DFT results

H-Ge(110) surface with each top Ge atom singly terminated, etch step (*Ge)(*GeH)2Ge• + CH3Cl(g) → (*Ge)(*GeH)2GeCl + CH3(g) (the dangling bond taking Cl from CH3Cl), 1.36 nm² slab model; HSE06-D3(BJ)//r²SCAN+rVV10 (remark: its k-points omit Γ, so the gap may be too wide); E_LUMO − E_vac of the slab (after the step, any gaseous product desorbed): -2.91 eV
F at the Σ11 (113)[1-10] STGB in fcc Al, substituted for Al, areal solute concentration 2.52 atoms/nm²; PBEsol + Landauer transport (remark: the same calculation in r2SCAN missed its lab check on pure metals' clean boundaries; may not be converged); segregation-induced change in GB specific resistance: 0.15 fΩ m²; AR: 0.439 fΩ m²; mean electron reflectivity: 40.0 %; conductance per area from the Landauer formula: 0.9100 ×10¹⁵ S/m²